trigonal Sc₂Ge₂Se₅ (#164), free-standing 2D crystal, 1 monolayer | PBEsol | calculated electronic band gap: 0.9 eV